Relaxed structures from a DFT study of Al(N(CH3)2)3 adsorbed on Al-terminated RuAl(100) precovered with 5.0 Cl per nm²

They can include metastable forms and reference structures, such as a clean host or a free molecule. Learned potentials proposed many of the starting structures, and made any amorphous part.

A slab (Al72Cl8Ru54), relaxed in rev-vdW-DF2 with the first 72 atoms held:
134
Lattice="12.6974 0 0 0 12.6974 0 0 0 25" pbc="T T F"
Al 0 0 6
Al 4.233 0 6
Al 8.465 0 6
Al 2.116 2.116 6
Al 6.349 2.116 6
Al 10.581 2.116 6
Al 0 4.233 6
Al 4.233 4.233 6
Al 8.465 4.233 6
Al 2.116 6.349 6
Al 6.349 6.349 6
Al 10.581 6.349 6
Al 0 8.465 6
Al 4.233 8.465 6
Al 8.465 8.465 6
Al 2.116 10.581 6
Al 6.349 10.581 6
Al 10.581 10.581 6
Ru 2.116 0 7.496
Ru 6.349 0 7.496
Ru 10.581 0 7.496
Ru 0 2.116 7.496
Ru 4.233 2.116 7.496
Ru 8.465 2.116 7.496
Ru 2.116 4.233 7.496
Ru 6.349 4.233 7.496
Ru 10.581 4.233 7.496
Ru 0 6.349 7.496
Ru 4.233 6.349 7.496
Ru 8.465 6.349 7.496
Ru 2.116 8.465 7.496
Ru 6.349 8.465 7.496
Ru 10.581 8.465 7.496
Ru 0 10.581 7.496
Ru 4.233 10.581 7.496
Ru 8.465 10.581 7.496
Al 0 0 8.993
Al 4.233 0 8.993
Al 8.465 0 8.993
Al 2.116 2.116 8.993
Al 6.349 2.116 8.993
Al 10.581 2.116 8.993
Al 0 4.233 8.993
Al 4.233 4.233 8.993
Al 8.465 4.233 8.993
Al 2.116 6.349 8.993
Al 6.349 6.349 8.993
Al 10.581 6.349 8.993
Al 0 8.465 8.993
Al 4.233 8.465 8.993
Al 8.465 8.465 8.993
Al 2.116 10.581 8.993
Al 6.349 10.581 8.993
Al 10.581 10.581 8.993
Ru 2.116 0 10.489
Ru 6.349 0 10.489
Ru 10.581 0 10.489
Ru 0 2.116 10.489
Ru 4.233 2.116 10.489
Ru 8.465 2.116 10.489
Ru 2.116 4.233 10.489
Ru 6.349 4.233 10.489
Ru 10.581 4.233 10.489
Ru 0 6.349 10.489
Ru 4.233 6.349 10.489
Ru 8.465 6.349 10.489
Ru 2.116 8.465 10.489
Ru 6.349 8.465 10.489
Ru 10.581 8.465 10.489
Ru 0 10.581 10.489
Ru 4.233 10.581 10.489
Ru 8.465 10.581 10.489
Al 4.237 4.21 11.938
Al 10.588 10.579 11.929
Al 0.005 -0.001 11.963
Al 8.432 0.003 11.969
Al 2.128 2.116 11.967
Al 6.356 2.111 11.964
Al 10.558 2.144 11.983
Al 8.505 4.195 11.975
Al 12.676 4.273 11.993
Al 10.611 6.311 12
Al 2.091 6.369 11.969
Al 6.355 6.381 11.968
Al 0.005 8.446 11.974
Al 8.439 8.447 11.97
Al 4.26 8.493 11.995
Al 2.145 10.619 11.975
Al 6.332 10.555 11.992
Al 4.195 12.681 11.999
Ru 12.695 2.131 13.433
Ru 6.363 4.24 13.449
Ru 4.253 6.348 13.442
Ru 10.601 8.454 13.44
Ru 4.204 2.099 13.541
Ru 2.124 4.28 13.457
Ru 8.461 6.324 13.454
Ru 2.107 8.493 13.45
Ru 8.469 10.537 13.462
Ru 0.004 10.6 13.48
Ru 6.301 12.685 13.482
Ru 10.54 12.688 13.452
Ru 2.083 0.047 13.586
Ru 8.487 2.069 13.606
Ru 4.259 10.581 13.616
Ru 10.617 4.226 13.661
Ru 0.014 6.367 13.661
Ru 6.357 8.454 13.661
Al 4.25 4.243 14.73
Al 10.586 10.562 14.717
Al 6.331 2.116 14.755
Al 8.447 4.233 14.79
Al 2.101 10.592 14.785
Al 12.625 0.043 14.862
Al 10.644 2.045 14.914
Al 2.064 2.198 14.891
Al 0.083 4.204 14.929
Al 2.186 6.426 14.884
Al 10.532 6.409 14.922
Al 4.177 8.41 14.914
Al 8.533 8.394 14.883
Al 6.415 10.615 14.929
Al 8.397 12.612 14.878
Al 4.193 0.01 15.016
Al 6.354 6.307 14.956
Al 0.004 8.519 14.959
Cl 3.19 7.391 16.849
Cl 11.491 0.9 16.858
Cl 1.215 3.323 16.867
Cl 9.528 7.441 16.853
Cl 7.545 11.62 16.872
Cl 6.384 5.738 17.08
Cl 0.026 9.051 17.088
Cl 4.06 0.123 17.189

A slab (Al72Cl8Ru54), relaxed in rev-vdW-DF2 with the first 72 atoms held:
134
Lattice="12.6974 0 0 0 12.6974 0 0 0 25" pbc="T T F"
Al 0 0 6
Al 4.233 0 6
Al 8.465 0 6
Al 2.116 2.116 6
Al 6.349 2.116 6
Al 10.581 2.116 6
Al 0 4.233 6
Al 4.233 4.233 6
Al 8.465 4.233 6
Al 2.116 6.349 6
Al 6.349 6.349 6
Al 10.581 6.349 6
Al 0 8.465 6
Al 4.233 8.465 6
Al 8.465 8.465 6
Al 2.116 10.581 6
Al 6.349 10.581 6
Al 10.581 10.581 6
Ru 2.116 0 7.496
Ru 6.349 0 7.496
Ru 10.581 0 7.496
Ru 0 2.116 7.496
Ru 4.233 2.116 7.496
Ru 8.465 2.116 7.496
Ru 2.116 4.233 7.496
Ru 6.349 4.233 7.496
Ru 10.581 4.233 7.496
Ru 0 6.349 7.496
Ru 4.233 6.349 7.496
Ru 8.465 6.349 7.496
Ru 2.116 8.465 7.496
Ru 6.349 8.465 7.496
Ru 10.581 8.465 7.496
Ru 0 10.581 7.496
Ru 4.233 10.581 7.496
Ru 8.465 10.581 7.496
Al 0 0 8.993
Al 4.233 0 8.993
Al 8.465 0 8.993
Al 2.116 2.116 8.993
Al 6.349 2.116 8.993
Al 10.581 2.116 8.993
Al 0 4.233 8.993
Al 4.233 4.233 8.993
Al 8.465 4.233 8.993
Al 2.116 6.349 8.993
Al 6.349 6.349 8.993
Al 10.581 6.349 8.993
Al 0 8.465 8.993
Al 4.233 8.465 8.993
Al 8.465 8.465 8.993
Al 2.116 10.581 8.993
Al 6.349 10.581 8.993
Al 10.581 10.581 8.993
Ru 2.116 0 10.489
Ru 6.349 0 10.489
Ru 10.581 0 10.489
Ru 0 2.116 10.489
Ru 4.233 2.116 10.489
Ru 8.465 2.116 10.489
Ru 2.116 4.233 10.489
Ru 6.349 4.233 10.489
Ru 10.581 4.233 10.489
Ru 0 6.349 10.489
Ru 4.233 6.349 10.489
Ru 8.465 6.349 10.489
Ru 2.116 8.465 10.489
Ru 6.349 8.465 10.489
Ru 10.581 8.465 10.489
Ru 0 10.581 10.489
Ru 4.233 10.581 10.489
Ru 8.465 10.581 10.489
Al 0.009 0.027 11.944
Al 4.189 4.222 11.94
Al 6.356 6.393 11.938
Al 2.148 10.58 11.949
Al 10.552 10.569 11.944
Al 2.105 2.142 11.991
Al 6.346 2.079 11.957
Al 10.62 2.151 11.983
Al 8.502 4.231 11.955
Al 12.681 4.243 12.032
Al 2.078 6.324 11.983
Al 10.607 6.315 11.995
Al 12.696 8.433 11.966
Al 4.251 8.501 11.985
Al 8.445 8.478 11.994
Al 6.348 10.598 12.026
Al 4.267 12.676 11.993
Al 8.428 12.659 11.983
Ru 8.474 2.105 13.418
Ru 6.345 4.237 13.398
Ru 4.224 6.355 13.421
Ru 10.58 12.694 13.421
Ru 2.129 0.003 13.451
Ru 4.263 2.116 13.48
Ru 8.466 6.318 13.464
Ru 10.594 8.45 13.458
Ru 2.099 8.46 13.457
Ru 0.001 10.567 13.45
Ru 6.355 0.019 13.649
Ru 0.006 2.137 13.603
Ru 2.084 4.237 13.6
Ru 10.564 4.228 13.643
Ru 12.691 6.358 13.629
Ru 6.346 8.495 13.6
Ru 4.255 10.588 13.612
Ru 8.447 10.575 13.602
Al 4.241 4.242 14.718
Al 6.34 6.341 14.714
Al 2.103 10.571 14.748
Al 10.595 10.565 14.739
Al 0.004 12.678 14.725
Al 8.526 0.043 14.902
Al 4.191 0.052 14.93
Al 2.173 2.076 14.905
Al 10.539 2.056 14.9
Al 6.406 2.184 14.872
Al 8.399 4.175 14.867
Al 2.163 6.399 14.907
Al 10.527 6.393 14.928
Al 4.177 8.418 14.903
Al 8.514 8.403 14.904
Al -0.001 8.494 14.962
Al 12.679 4.246 15.078
Al 6.355 10.596 15.08
Cl 9.668 0.912 16.846
Cl 7.251 3.342 16.837
Cl 3.163 1.058 16.877
Cl 3.282 7.359 16.852
Cl 9.42 7.374 16.865
Cl 0.01 8.98 17.096
Cl 0.011 4.218 17.251
Cl 6.353 10.576 17.254

A slab (Al72Cl8Ru54), relaxed in rev-vdW-DF2 with the first 72 atoms held:
134
Lattice="12.6974 0 0 0 12.6974 0 0 0 25" pbc="T T F"
Al 0 0 6
Al 4.233 0 6
Al 8.465 0 6
Al 2.116 2.116 6
Al 6.349 2.116 6
Al 10.581 2.116 6
Al 0 4.233 6
Al 4.233 4.233 6
Al 8.465 4.233 6
Al 2.116 6.349 6
Al 6.349 6.349 6
Al 10.581 6.349 6
Al 0 8.465 6
Al 4.233 8.465 6
Al 8.465 8.465 6
Al 2.116 10.581 6
Al 6.349 10.581 6
Al 10.581 10.581 6
Ru 2.116 0 7.496
Ru 6.349 0 7.496
Ru 10.581 0 7.496
Ru 0 2.116 7.496
Ru 4.233 2.116 7.496
Ru 8.465 2.116 7.496
Ru 2.116 4.233 7.496
Ru 6.349 4.233 7.496
Ru 10.581 4.233 7.496
Ru 0 6.349 7.496
Ru 4.233 6.349 7.496
Ru 8.465 6.349 7.496
Ru 2.116 8.465 7.496
Ru 6.349 8.465 7.496
Ru 10.581 8.465 7.496
Ru 0 10.581 7.496
Ru 4.233 10.581 7.496
Ru 8.465 10.581 7.496
Al 0 0 8.993
Al 4.233 0 8.993
Al 8.465 0 8.993
Al 2.116 2.116 8.993
Al 6.349 2.116 8.993
Al 10.581 2.116 8.993
Al 0 4.233 8.993
Al 4.233 4.233 8.993
Al 8.465 4.233 8.993
Al 2.116 6.349 8.993
Al 6.349 6.349 8.993
Al 10.581 6.349 8.993
Al 0 8.465 8.993
Al 4.233 8.465 8.993
Al 8.465 8.465 8.993
Al 2.116 10.581 8.993
Al 6.349 10.581 8.993
Al 10.581 10.581 8.993
Ru 2.116 0 10.489
Ru 6.349 0 10.489
Ru 10.581 0 10.489
Ru 0 2.116 10.489
Ru 4.233 2.116 10.489
Ru 8.465 2.116 10.489
Ru 2.116 4.233 10.489
Ru 6.349 4.233 10.489
Ru 10.581 4.233 10.489
Ru 0 6.349 10.489
Ru 4.233 6.349 10.489
Ru 8.465 6.349 10.489
Ru 2.116 8.465 10.489
Ru 6.349 8.465 10.489
Ru 10.581 8.465 10.489
Ru 0 10.581 10.489
Ru 4.233 10.581 10.489
Ru 8.465 10.581 10.489
Al 4.231 4.211 11.94
Al 10.58 10.603 11.94
Al 12.693 0.005 11.958
Al 2.107 2.125 11.976
Al 6.344 2.111 11.958
Al 10.562 2.132 11.989
Al 8.501 4.201 11.964
Al 12.685 4.258 11.994
Al 10.611 6.323 11.994
Al 2.091 6.362 11.971
Al 6.351 6.384 11.967
Al 0.002 8.43 11.967
Al 4.262 8.491 11.994
Al 8.44 8.451 11.971
Al 2.152 10.612 11.964
Al 6.337 10.556 11.994
Al 4.213 12.682 11.989
Al 8.456 12.689 11.976
Ru 6.358 4.245 13.444
Ru 4.251 6.349 13.444
Ru 8.457 6.327 13.448
Ru 2.108 8.487 13.448
Ru 10.6 8.465 13.444
Ru 0.01 10.568 13.444
Ru 2.118 0.04 13.547
Ru 10.546 0.016 13.546
Ru 4.197 2.1 13.546
Ru 8.467 2.076 13.547
Ru 12.663 2.126 13.483
Ru 2.122 4.277 13.473
Ru 8.471 10.536 13.473
Ru 6.315 12.688 13.483
Ru 10.613 4.237 13.613
Ru 4.264 10.577 13.613
Ru 0.011 6.357 13.663
Ru 6.359 8.456 13.663
Al 6.336 2.123 14.747
Al 4.25 4.244 14.737
Al 10.598 10.569 14.737
Al 12.684 12.69 14.747
Al 8.453 4.225 14.767
Al 2.105 10.589 14.767
Al 2.055 2.186 14.898
Al 0.069 4.196 14.936
Al 2.187 6.424 14.89
Al 10.526 6.404 14.915
Al 4.177 8.41 14.915
Al 8.535 8.39 14.89
Al 6.417 10.617 14.936
Al 8.404 12.628 14.899
Al 4.212 0.007 15.012
Al 10.561 2.109 15.011
Al 6.351 6.308 14.956
Al 0.002 8.505 14.956
Cl 1.174 3.201 16.87
Cl 3.174 7.405 16.851
Cl 9.523 7.408 16.851
Cl 7.522 11.612 16.87
Cl 6.347 5.746 17.077
Cl -0.001 9.068 17.077
Cl 4.042 0.109 17.179
Cl 10.39 2.007 17.179

A slab (Al72Cl8Ru54), relaxed in rev-vdW-DF2 with the first 72 atoms held:
134
Lattice="12.6974 0 0 0 12.6974 0 0 0 25" pbc="T T F"
Al 0 0 6
Al 4.233 0 6
Al 8.465 0 6
Al 2.116 2.116 6
Al 6.349 2.116 6
Al 10.581 2.116 6
Al 0 4.233 6
Al 4.233 4.233 6
Al 8.465 4.233 6
Al 2.116 6.349 6
Al 6.349 6.349 6
Al 10.581 6.349 6
Al 0 8.465 6
Al 4.233 8.465 6
Al 8.465 8.465 6
Al 2.116 10.581 6
Al 6.349 10.581 6
Al 10.581 10.581 6
Ru 2.116 0 7.496
Ru 6.349 0 7.496
Ru 10.581 0 7.496
Ru 0 2.116 7.496
Ru 4.233 2.116 7.496
Ru 8.465 2.116 7.496
Ru 2.116 4.233 7.496
Ru 6.349 4.233 7.496
Ru 10.581 4.233 7.496
Ru 0 6.349 7.496
Ru 4.233 6.349 7.496
Ru 8.465 6.349 7.496
Ru 2.116 8.465 7.496
Ru 6.349 8.465 7.496
Ru 10.581 8.465 7.496
Ru 0 10.581 7.496
Ru 4.233 10.581 7.496
Ru 8.465 10.581 7.496
Al 0 0 8.993
Al 4.233 0 8.993
Al 8.465 0 8.993
Al 2.116 2.116 8.993
Al 6.349 2.116 8.993
Al 10.581 2.116 8.993
Al 0 4.233 8.993
Al 4.233 4.233 8.993
Al 8.465 4.233 8.993
Al 2.116 6.349 8.993
Al 6.349 6.349 8.993
Al 10.581 6.349 8.993
Al 0 8.465 8.993
Al 4.233 8.465 8.993
Al 8.465 8.465 8.993
Al 2.116 10.581 8.993
Al 6.349 10.581 8.993
Al 10.581 10.581 8.993
Ru 2.116 0 10.489
Ru 6.349 0 10.489
Ru 10.581 0 10.489
Ru 0 2.116 10.489
Ru 4.233 2.116 10.489
Ru 8.465 2.116 10.489
Ru 2.116 4.233 10.489
Ru 6.349 4.233 10.489
Ru 10.581 4.233 10.489
Ru 0 6.349 10.489
Ru 4.233 6.349 10.489
Ru 8.465 6.349 10.489
Ru 2.116 8.465 10.489
Ru 6.349 8.465 10.489
Ru 10.581 8.465 10.489
Ru 0 10.581 10.489
Ru 4.233 10.581 10.489
Ru 8.465 10.581 10.489
Al 0 0.027 11.944
Al 4.203 4.226 11.946
Al 8.494 4.226 11.946
Al 6.349 6.376 11.944
Al 2.145 10.575 11.946
Al 10.552 10.575 11.946
Al 2.096 2.145 11.988
Al 6.349 2.087 11.966
Al 10.601 2.145 11.988
Al 0 4.243 12.023
Al 2.083 6.322 11.986
Al 10.614 6.322 11.986
Al 0 8.436 11.966
Al 4.253 8.493 11.988
Al 8.445 8.493 11.988
Al 6.349 10.591 12.023
Al 4.266 12.671 11.986
Al 8.432 12.671 11.986
Ru 10.575 -0.001 13.434
Ru 4.226 6.347 13.434
Ru 8.471 6.347 13.434
Ru 2.122 12.696 13.434
Ru 4.249 2.108 13.458
Ru 8.449 2.108 13.458
Ru 6.349 4.22 13.453
Ru 2.1 8.456 13.458
Ru 10.597 8.456 13.458
Ru 0 10.568 13.453
Ru 6.349 0.014 13.626
Ru 0 2.137 13.604
Ru 2.096 4.235 13.604
Ru 10.601 4.235 13.604
Ru 0 6.362 13.626
Ru 6.349 8.486 13.604
Ru 4.252 10.583 13.604
Ru 8.445 10.583 13.604
Al 4.246 4.221 14.744
Al 8.452 4.221 14.744
Al 6.349 6.331 14.727
Al 2.103 10.569 14.744
Al 10.594 10.57 14.744
Al 0 12.68 14.727
Al 4.184 0.048 14.912
Al 8.514 0.048 14.912
Al 2.169 2.068 14.905
Al 10.529 2.068 14.905
Al 2.165 6.397 14.912
Al 10.533 6.397 14.912
Al 4.18 8.416 14.905
Al 8.517 8.416 14.905
Al 6.349 2.147 14.965
Al 0 8.495 14.965
Al 0 4.248 15.075
Al 6.349 10.597 15.075
Cl 3.067 1.015 16.852
Cl 9.631 1.015 16.852
Cl 3.283 7.364 16.852
Cl 9.416 7.365 16.852
Cl 6.349 2.621 17.1
Cl 0.005 8.968 17.1
Cl 0 4.227 17.246
Cl 6.349 10.575 17.246

A slab (Al73C6Cl8H18N3Ru54), relaxed in rev-vdW-DF2 with the first 72 atoms held:
162
Lattice="12.6974 0 0 0 12.6974 0 0 0 27.5" pbc="T T F"
Al 0 0 6
Al 4.233 0 6
Al 8.465 0 6
Al 2.116 2.116 6
Al 6.349 2.116 6
Al 10.581 2.116 6
Al 0 4.233 6
Al 4.233 4.233 6
Al 8.465 4.233 6
Al 2.116 6.349 6
Al 6.349 6.349 6
Al 10.581 6.349 6
Al 0 8.465 6
Al 4.233 8.465 6
Al 8.465 8.465 6
Al 2.116 10.581 6
Al 6.349 10.581 6
Al 10.581 10.581 6
Ru 2.116 0 7.496
Ru 6.349 0 7.496
Ru 10.581 0 7.496
Ru 0 2.116 7.496
Ru 4.233 2.116 7.496
Ru 8.465 2.116 7.496
Ru 2.116 4.233 7.496
Ru 6.349 4.233 7.496
Ru 10.581 4.233 7.496
Ru 0 6.349 7.496
Ru 4.233 6.349 7.496
Ru 8.465 6.349 7.496
Ru 2.116 8.465 7.496
Ru 6.349 8.465 7.496
Ru 10.581 8.465 7.496
Ru 0 10.581 7.496
Ru 4.233 10.581 7.496
Ru 8.465 10.581 7.496
Al 0 0 8.993
Al 4.233 0 8.993
Al 8.465 0 8.993
Al 2.116 2.116 8.993
Al 6.349 2.116 8.993
Al 10.581 2.116 8.993
Al 0 4.233 8.993
Al 4.233 4.233 8.993
Al 8.465 4.233 8.993
Al 2.116 6.349 8.993
Al 6.349 6.349 8.993
Al 10.581 6.349 8.993
Al 0 8.465 8.993
Al 4.233 8.465 8.993
Al 8.465 8.465 8.993
Al 2.116 10.581 8.993
Al 6.349 10.581 8.993
Al 10.581 10.581 8.993
Ru 2.116 0 10.489
Ru 6.349 0 10.489
Ru 10.581 0 10.489
Ru 0 2.116 10.489
Ru 4.233 2.116 10.489
Ru 8.465 2.116 10.489
Ru 2.116 4.233 10.489
Ru 6.349 4.233 10.489
Ru 10.581 4.233 10.489
Ru 0 6.349 10.489
Ru 4.233 6.349 10.489
Ru 8.465 6.349 10.489
Ru 2.116 8.465 10.489
Ru 6.349 8.465 10.489
Ru 10.581 8.465 10.489
Ru 0 10.581 10.489
Ru 4.233 10.581 10.489
Ru 8.465 10.581 10.489
Al 12.677 4.259 11.947
Al 0.014 0.009 11.967
Al 8.472 0.017 11.985
Al 2.114 2.101 11.959
Al 6.382 2.135 11.99
Al 10.551 2.103 11.988
Al 8.462 4.214 12.007
Al 4.263 4.254 11.954
Al 6.336 6.328 11.998
Al 10.563 6.315 11.959
Al 2.117 6.372 11.973
Al 8.44 8.45 11.968
Al 0.008 8.484 11.963
Al 4.227 8.475 11.974
Al 2.136 10.595 11.989
Al 6.359 10.551 11.962
Al 10.594 10.574 11.951
Al 4.215 12.69 11.965
Ru 0.02 2.131 13.439
Ru 4.214 2.116 13.429
Ru 10.568 8.463 13.437
Ru 6.371 12.685 13.445
Ru 2.11 4.248 13.461
Ru 10.561 4.178 13.548
Ru 0.013 6.394 13.506
Ru 4.2 6.359 13.529
Ru 6.357 8.428 13.548
Ru 2.074 8.492 13.548
Ru 0.04 10.63 13.492
Ru 4.233 10.625 13.519
Ru 8.508 10.56 13.531
Ru 10.572 12.647 13.478
Ru 2.117 0.022 13.605
Ru 6.388 4.21 13.609
Ru 8.42 6.32 13.558
Ru 8.472 2.107 13.666
Al 0.01 4.245 14.729
Al 4.211 4.21 14.719
Al 10.586 6.351 14.693
Al 4.206 8.498 14.748
Al 6.367 10.579 14.745
Al 4.282 0.062 14.886
Al 12.66 0.07 14.88
Al 6.284 2.045 14.881
Al 10.655 2.02 14.885
Al 2.117 2.165 14.949
Al 8.48 8.426 14.872
Al 12.639 8.535 14.885
Al 10.647 10.532 14.877
Al 6.258 6.323 14.989
Al 2.087 6.366 14.964
Al 2.153 10.601 15.005
Al 8.468 12.648 14.977
Al 8.506 4.272 15.07
Cl 11.673 9.572 16.843
Cl 5.292 1.088 16.854
Cl 11.639 1.067 16.86
H 4.13 5.197 17.01
N 6.009 6.247 17.021
Cl 2.134 2.582 17.101
N 8.694 4.54 17.104
H 10.505 5.721 17.112
Cl 1.758 6.406 17.147
Cl 8.432 12.21 17.138
H 5.584 4.143 17.152
H 4.319 7.557 17.203
Cl 2.476 10.567 17.171
H 10.762 3.956 17.252
Cl 8.68 8.027 17.295
H 5.927 8.377 17.259
H 8.91 2.428 17.444
C 5.146 5.107 17.444
C 10.101 4.788 17.546
H 7.243 3.017 17.579
C 5.365 7.484 17.559
C 8.29 3.27 17.792
Al 7.727 6.063 17.865
H 4.993 5.112 18.536
H 10.141 4.895 18.644
H 5.324 7.451 18.662
H 8.42 3.36 18.882
N 7.718 6.044 19.662
H 6.535 4.284 19.869
H 8.918 7.777 19.928
C 7.017 5.061 20.478
C 8.374 7.027 20.515
H 6.229 5.535 21.098
H 7.641 7.565 21.149
H 7.707 4.547 21.177
H 9.101 6.543 21.198

A slab (Al73C6Cl8H18N3Ru54), relaxed in rev-vdW-DF2 with the first 72 atoms held:
162
Lattice="12.6974 0 0 0 12.6974 0 0 0 27.5" pbc="T T F"
Al 0 0 6
Al 4.233 0 6
Al 8.465 0 6
Al 2.116 2.116 6
Al 6.349 2.116 6
Al 10.581 2.116 6
Al 0 4.233 6
Al 4.233 4.233 6
Al 8.465 4.233 6
Al 2.116 6.349 6
Al 6.349 6.349 6
Al 10.581 6.349 6
Al 0 8.465 6
Al 4.233 8.465 6
Al 8.465 8.465 6
Al 2.116 10.581 6
Al 6.349 10.581 6
Al 10.581 10.581 6
Ru 2.116 0 7.496
Ru 6.349 0 7.496
Ru 10.581 0 7.496
Ru 0 2.116 7.496
Ru 4.233 2.116 7.496
Ru 8.465 2.116 7.496
Ru 2.116 4.233 7.496
Ru 6.349 4.233 7.496
Ru 10.581 4.233 7.496
Ru 0 6.349 7.496
Ru 4.233 6.349 7.496
Ru 8.465 6.349 7.496
Ru 2.116 8.465 7.496
Ru 6.349 8.465 7.496
Ru 10.581 8.465 7.496
Ru 0 10.581 7.496
Ru 4.233 10.581 7.496
Ru 8.465 10.581 7.496
Al 0 0 8.993
Al 4.233 0 8.993
Al 8.465 0 8.993
Al 2.116 2.116 8.993
Al 6.349 2.116 8.993
Al 10.581 2.116 8.993
Al 0 4.233 8.993
Al 4.233 4.233 8.993
Al 8.465 4.233 8.993
Al 2.116 6.349 8.993
Al 6.349 6.349 8.993
Al 10.581 6.349 8.993
Al 0 8.465 8.993
Al 4.233 8.465 8.993
Al 8.465 8.465 8.993
Al 2.116 10.581 8.993
Al 6.349 10.581 8.993
Al 10.581 10.581 8.993
Ru 2.116 0 10.489
Ru 6.349 0 10.489
Ru 10.581 0 10.489
Ru 0 2.116 10.489
Ru 4.233 2.116 10.489
Ru 8.465 2.116 10.489
Ru 2.116 4.233 10.489
Ru 6.349 4.233 10.489
Ru 10.581 4.233 10.489
Ru 0 6.349 10.489
Ru 4.233 6.349 10.489
Ru 8.465 6.349 10.489
Ru 2.116 8.465 10.489
Ru 6.349 8.465 10.489
Ru 10.581 8.465 10.489
Ru 0 10.581 10.489
Ru 4.233 10.581 10.489
Ru 8.465 10.581 10.489
Al 12.679 4.242 11.941
Al 8.467 0.013 11.961
Al 2.112 2.1 11.961
Al 6.375 2.131 11.987
Al 10.557 2.115 11.981
Al 8.465 4.224 11.995
Al 4.263 4.253 11.953
Al 6.338 6.337 12.001
Al 10.557 6.337 11.964
Al 2.123 6.363 11.963
Al 8.456 8.446 11.977
Al -0.001 8.489 11.957
Al 4.245 8.481 11.973
Al 6.351 10.545 11.985
Al 2.123 10.6 12.006
Al 10.588 10.568 11.968
Al 0.025 12.69 11.968
Al 4.206 12.686 11.963
Ru 0.019 2.12 13.444
Ru 4.211 2.117 13.43
Ru 6.344 12.669 13.438
Ru 2.113 4.241 13.465
Ru 10.565 4.193 13.55
Ru 0.014 6.361 13.466
Ru 4.206 6.359 13.518
Ru 2.111 8.482 13.506
Ru 10.57 8.488 13.502
Ru 8.478 10.549 13.529
Ru 0.01 10.62 13.542
Ru 4.244 10.625 13.546
Ru 10.588 12.665 13.452
Ru 2.118 0.019 13.604
Ru 8.468 2.143 13.628
Ru 6.391 4.215 13.599
Ru 8.419 6.319 13.554
Ru 6.369 8.449 13.562
Al 0.012 4.232 14.731
Al 4.218 4.213 14.717
Al 10.592 6.36 14.7
Al 8.461 12.673 14.742
Al 4.227 8.494 14.758
Al 12.691 8.483 14.764
Al 4.277 0.065 14.88
Al 12.658 0.06 14.874
Al 6.289 2.048 14.875
Al 10.64 2.039 14.887
Al 2.09 6.357 14.94
Al 8.477 8.414 14.904
Al 2.115 2.161 14.956
Al 6.258 6.329 14.989
Al 2.13 10.586 15.011
Al 6.372 10.579 14.968
Al 10.593 10.581 14.974
Al 8.508 4.28 15.074
Cl 5.393 1.247 16.867
Cl 11.455 1.268 16.892
H 4.113 5.152 16.965
N 5.993 6.195 17.007
Cl 2.11 2.505 17.115
H 5.564 4.088 17.104
N 8.697 4.516 17.105
H 10.504 5.7 17.105
Cl 1.723 6.39 17.116
Cl 10.789 10.533 17.142
Cl 6.551 10.746 17.143
H 4.312 7.517 17.182
Cl 2.244 10.486 17.181
H 10.765 3.938 17.282
Cl 8.736 7.925 17.293
H 5.923 8.324 17.308
H 8.893 2.403 17.443
C 5.128 5.051 17.403
H 7.235 3.02 17.619
C 10.102 4.775 17.551
C 5.349 7.425 17.561
C 8.29 3.252 17.802
Al 7.707 6.021 17.868
H 4.963 5.038 18.493
H 10.132 4.905 18.648
H 5.275 7.361 18.66
H 8.45 3.345 18.888
N 7.667 5.991 19.664
H 6.505 4.213 19.843
H 8.806 7.762 19.952
C 6.954 5.003 20.462
C 8.265 7 20.529
H 6.135 5.468 21.049
H 7.495 7.522 21.132
H 7.627 4.506 21.189
H 8.981 6.543 21.24
